compound  space group  system  functional  remark  result  expt.
NaBH₈O₇  P1̄  neutral V_H defect (site 2 of 8), simulation box of 34 atoms  HSE06@PBE  -  calculated widest gap near the Fermi level 4.051 eV; calculated gap between filled and empty levels 2.105 eV; net spin moment of the cell 1 μB; largest spin moment on one atom 0.329 μB  -
molybdenum rhenium selenide MoReSe₄  Pmma  -  GGA-PBE  -  density of states within about 0.4 eV of the Fermi level 0.378 states/eV per atom  -
intermetallic Ti₄NbRu₅(101) surface  P4/m  8.4 Å thick film  r2SCAN+rVV10  -  work function 3.83 eV  -
δ-MoN  P63mc  neutral N vacancy (site 2 of 2), 32-atom cell  GGA-PBEsol  -  mean outward shift of the defect site's first shell of neighbours 0.031 Å; largest shift of a host atom 0.103 Å  -
Ti2HfCN2  I4/mmm  B substituting for N, 1 in 10  GGA-PBEsol  -  density of states within about 0.4 eV of the Fermi level 0.323 states/eV per atom  -
Sn₂PtS₃Se₃  Cm  -  r2SCAN+rVV10  -  formation energy -0.51 eV per atom  -
Mg4ZnO5  C2/m  (100) surface, 17.2 Å film  r²SCAN  -  calculated smallest direct gap 0.610 eV  -
scandium ruthenium iron oxide ScRuFe₂O₆  R3  neutral Fe_Sc defect, simulation box of 40 atoms  GGA-PBE  doubtful: the average over energy may be far from the value at the Fermi level itself, and can even change the other way  density of states within about 0.4 eV of the Fermi level 0.556 states/eV per atom; spin polarisation near the Fermi level 27.39 %  -
intermetallic ScHf₃Al₁₂  P4mm  Si_Al defect (site 7 of 8), 1 in every 24 substituted  GGA-PBE  -  density of states within about 0.4 eV of the Fermi level 0.310 states/eV per atom  -
scandium indium gallium oxide Sc₂InGaO₆  P3̄m1  (101̄0) facet, 11.7 Å thick film  HSE  -  calculated smallest direct gap 3.538 eV  -
lead cadmium zinc selenide Pb₃CdZnSe₅  Cm  -  GGA-PBEsol  -  calculated band gap 0.52 eV  -
Al₅P₃As₂  -  (100) thin film, ~8 Å thick ({110} of the parent cubic lattice), outermost As replaced by Sb  HSE  -  calculated smallest direct gap 1.909 eV  -
C  Fmmm  freestanding sheet, 1 ML  rVV10  -  cleavage energy 0.40 J/m²  -
zinc fluoride ZnF₂  Pbcn  neutral V_Zn defect, 24-atom host supercell, F-rich regime  GGA-PBEsol  -  formation energy 0.71 eV  -
κ-Fe3AlC  Pm-3m  -  AM05  -  calculated band gap 0.00 eV  -
SnGeBi₄S₈  C2/m  -  rVV10  -  mean spacing of the layers 12.59 Å  -
indium gallium nitride InGaN₂  R3̄m  (101̄0) facet, 3.7 Å thick film  LDA  -  work function 5.63 eV  -
In₂PSb(112̄0) surface  P3m1  6.7 Å thick film  HSE06+D3(BJ)  -  calculated smallest direct gap 1.718 eV  -
MoSSe  P3̄m1  freestanding sheet, 4-layer slab  PBE+D3(BJ)  -  ionization energy 4.57 eV  -
Pt2GeSi  P21/m  -  PET-OMAD-S (machine-learned potential)  -  bulk modulus 171 GPa  -
Sb2STe2  -  neutral S vacancy in a sheet, 35-atom cell, from the pure elements  GGA-PBEsol  -  formation energy 1.35 eV  -
TiCrC2  R-3m  -  GGA-PBE  -  density of states within about 0.4 eV of the Fermi level 0.579 states/eV per atom  -
InGaSeTe  R3m  freestanding sheet, 2-layer slab  LDA  doubtful  ionization energy 5.18 eV  -
WC-type WN(112̄0) surface  -  4.3 Å thick film  GGA-PBE  doubtful: it includes the strain energy of another functional's geometry  surface energy 1.90 J/m²  -
VCr₃O₄Cl₄  -  freestanding sheet  GGA-PBE  -  magnetic moment 0.92 μB per atom  -
InGa3Al4P6As2  Cm  -  mBJ  -  electron effective mass 0.25 electron masses  -
potassium phosphide K₃P  P6₃/mmc  (0001) facet, 19.4 Å thick film  GGA-PBEsol  -  calculated smallest direct gap 0.616 eV  -
aluminum indium antimonide Al₃InSb₄  P4̄3m  Ge_Sb defect, dopant: Ge, 25%  mBJ  -  calculated widest gap near the Fermi level 1.065 eV; calculated gap between filled and empty levels 0.000 eV  -
manganese nickel chloride MnNi₂Cl₆  C2/m  freestanding sheet, 2-layer slab  rev-vdW-DF2  -  ionization energy 6.27 eV  -
aluminum nitride AlN  Fm3̄m  -  HSE06@PBE  -  calculated band gap 5.79 eV  AlN (hexagonal): band gap = 6.2 eV (300 K, direct)
Pd2SiGe  P21  (001) surface, 5.4 Å film  PET-OMat-S (machine-learned potential)  -  surface energy 0.68 J/m²  -
PbSnSTe  R3m  neutral V_Pb defect, supercell size: 28 atoms, reference: pure elements  GGA-PBEsol  doubtful  formation energy 1.00 eV  -